First-principles data

1. Sn$_{4}$GaCu$_{3}$Ba$_{2}$ (P$\bar{4}$m2): r2SCAN ρ 6.96 g/cc
2. Pt$_{8}$La$_{2}$Sb (Amm2): r2SCAN (remark: metallic, and in good metals electrons carry most of the heat) bulk-to-shear modulus ratio 3.75, speed of longitudinal sound waves 3.78 km/s, transverse elastic wave velocity v$_{t}$ 1.67 km/s, average sound velocity 1.89 km/s, T$_{D}$ 208 K, minimum lattice thermal conductivity 0.54 W/(m·K)
3. Gd3Si2S8Br (C2/c): r2SCAN shifted to the HSE06 gap refractive index for 589 nm light polarised at an angle of 4° to the a-axis 2.43, n (E ∥ b, λ = 589 nm) 2.46, refractive index at 589 nm for light polarized nearly perpendicular to the ab plane 2.49
4. Mn$_{2}$PbRbI$_{8}$ (P$\bar{3}$): r2SCAN+U+rVV10 ⟨q$_{Bader}$⟩(Rb) 0.89 e, ⟨q$_{Bader}$⟩(Pb) 1.01 e, ⟨q$_{Bader}$⟩(Mn) 1.15 e, ⟨q$_{Bader}$⟩(I) -0.53 e
5. BaCaNi4Si2 (P-6m2): r2SCAN (remark: metallic, and in good metals electrons carry most of the heat) bulk-to-shear modulus ratio 2.51, speed of longitudinal sound waves 4.93 km/s, transverse elastic wave velocity v$_{t}$ 2.51 km/s, average sound velocity 2.82 km/s, T$_{D}$ 319 K, minimum lattice thermal conductivity 0.80 W/(m·K)
6. As$_{4}$Se$_{2}$S$_{3}$ (C2/c): r2SCAN+rVV10 ⟨q$_{Bader}$⟩(As) 0.63 e, ⟨q$_{Bader}$⟩(Se) -0.35 e, ⟨q$_{Bader}$⟩(S) -0.60 e
7. SnMoNb$_{2}$ (P4$_{2}$/mmc): r2SCAN intensity reflection coefficient at 450 nm 58 %, intensity reflection coefficient at 550 nm 56 %, intensity reflection coefficient at 633 nm 56 %, intensity reflection coefficient at 650 nm 57 %
8. Zn$_{11}$RhY (C2/m): r2SCAN optical dielectric constant (real part, 633 nm) -9.3, imaginary part of the relative permittivity at 633 nm 18
9. Co$_{3}$Y (Pmmn): HSE06 computed band gap E$_{g}$ 0.0 eV
10. Ta$_{2}$CrBa$_{3}$O$_{9}$ (C2/m): r2SCAN+U B$_{0}$ 142 GPa
11. Pt$_{5}$MnNb$_{4}$ (P4/mmm): r2SCAN ΔE$_{f}$ -0.7 eV/atom
12. Sc3Zr2In4 (C2/m): r2SCAN B$_{0}$ 80 GPa
13. GaTi$_{4}$C$_{2}$Sb (P$\bar{6}$m2): r2SCAN (remark: metallic, and in good metals electrons carry most of the heat) bulk-to-shear modulus ratio 1.52, speed of longitudinal sound waves 6.82 km/s, transverse elastic wave velocity v$_{t}$ 4.04 km/s, average sound velocity 4.48 km/s, T$_{D}$ 549 K, minimum lattice thermal conductivity 1.4 W/(m·K)
14. Al$_{10}$Ru$_{2}$Sc (Cmcm): r2SCAN Drude plasma energy ħΩ_p 2.17 eV, root-mean-square Fermi velocity 3.10 ×10⁵ m/s, product of resistivity and mean free path 35.5 ×10⁻¹⁶ Ω m², minimum plasma frequency 1.89 eV, ħω_p (max) 2.30 eV, resistivity–mean free path product along the best axis 31.3 ×10⁻¹⁶ Ω m²
15. Ca5Bi3 (P63/mcm): r2SCAN+rVV10 elastic constant C$_{11}$ 91.3 GPa, elastic constant C$_{12}$ 22.9 GPa, elastic constant C$_{13}$ 16.4 GPa, elastic constant C$_{33}$ 52.1 GPa, elastic constant C$_{44}$ 21.4 GPa
16. Al$_{8}$Ni$_{4}$La (I4/mmm): r2SCAN ⟨q$_{Bader}$⟩(La) 1.19 e, ⟨q$_{Bader}$⟩(Ni) -1.84 e, ⟨q$_{Bader}$⟩(Al) 0.77 e
17. NpSc$_{2}$Na$_{2}$Se$_{6}$ (C2/m): r2SCAN+rVV10 m*$_{h}$,a 3.3 m_e, hole effective mass along the b axis 5.1 m_e
18. Au$_{4}$Sn$_{2}$GeBi (I4/mmm): r2SCAN density of electronic states at ε$_{F}$ 0.44 per eV per atom
19. SrRb$_{2}$I$_{2}$Cl$_{2}$ (I4/mmm): r2SCAN+rVV10 principal EFG component V$_{zz}$ at the Rb site -0.56 ×10²¹ V/m², EFG asymmetry (Rb) 0.00, absolute value of eQV_zz/h at the rubidium nucleus 1.81 MHz, highest Rb NQR frequency 0.904 MHz, principal EFG component V$_{zz}$ at the Sr site 3.36 ×10²¹ V/m², EFG asymmetry (Sr) 0.00
20. CuPd$_{2}$La$_{3}$ (P2$_{1}$/m): r2SCAN ρλ along the worst axis 27.7 ×10⁻¹⁶ Ω m², spin polarization P of the electric current 1 %
21. ZnNaHP$_{2}$O$_{7}$ (P$\bar{1}$): r2SCAN shifted to the HSE06 gap refractive index for 589 nm light polarised at an angle of 40° to the a-axis 1.61, principal refractive index at 589 nm (axis inclined 9° to c) 1.61, index of refraction at 589 nm along a principal axis tilted 44° from b 1.65
22. Ga$_{4}$BeIr$_{5}$ (P4/mmm): r2SCAN imaginary dielectric function ε$_{2}$ (interband only) at 0.5 eV 35, imaginary dielectric function ε$_{2}$ (interband only) at 0.75 eV 17, imaginary dielectric function ε$_{2}$ (interband only) at 1 eV 16, imaginary dielectric function ε$_{2}$ (interband only) at 1.25 eV 21, imaginary dielectric function ε$_{2}$ (interband only) at 1.5 eV 20, imaginary dielectric function ε$_{2}$ (interband only) at 2 eV 16
23. MgRhSn3 (C2/m): r2SCAN 400–700 nm absorption cross section per volume of a sphere in water in the small-particle limit 12 μm²/μm³, 700–1350 nm absorption cross section per volume of a sphere in water in the small-particle limit 4.1 μm²/μm³
24. Ca$_{4}$C$_{3}$S (R3m): r2SCAN+rVV10 elastic constant C$_{11}$ 99.2 GPa, elastic constant C$_{12}$ 51.6 GPa, elastic constant C$_{13}$ 14.5 GPa, elastic constant C$_{33}$ 98.2 GPa, elastic constant C$_{44}$ 10.3 GPa, elastic constant C$_{14}$ -1.3 GPa